Simulation summary

Q: What does DD-r2SCANH give for a Ru-for-In substitution (Ru_In) (site 3 of 4) in AlIn₄P₄As (Imm2, no. 44) (substituted fraction x = 1/20)?
A: The theoretical highest occupied to lowest unoccupied eigenvalue gap is 0.720 eV, the net magnetic moment of the simulation cell (spin only) is 1 μ_B and the maximum atom-resolved spin moment is 0.485 μ_B.

Q: What does HISS give for W₅V₂C₂N₅ (P3m1, no. 156)?
A: The DOS near EF (about ±0.4 eV) is 0.245 states/eV per atom.

Q: What does HSE06 give for SnPd₄Ba₂Sb₃ (C222, no. 21)?
A: The DOS near EF (about ±0.4 eV) is 0.426 states/eV per atom.

Task: estimate the TM result for the (110) surface of CaBiO2I (Cmcm) (20.9 Å film) (remark: doubtful: it includes the strain energy of another functional's geometry).
Answer: E_surf 0.75 J/m²

Task: estimate the HSE06 result for a (001)-cut slab of Sr₂SbBr (thickness ≈ 10 Å, indexed as {100} in the underlying cubic cell, As substituted for the outermost Sb).
Answer: theoretical minimum vertical band gap 1.682 eV

Q: What does PBEsol give for Al substituting for B in Ca3Pd9B2Ge (P-3m1) (1 in 4)?
A: The DOS near EF (about ±0.4 eV) is 0.323 states/eV per atom.

Q: What does r2SCAN+SOC give for the neutral Sb vacancy (V_Sb) in Y₈Sb₃PTe₄ (R3̄m, no. 166) (32-atom host supercell)?
A: The DOS near EF (about ±0.4 eV) is 0.438 states/eV per atom.

Task: estimate the r2SCAN+D3(BJ) result for a sheet of GeSSe (Pmm2) (2 layers) (remark: doubtful).
Answer: CBM depth below vacuum 4.01 eV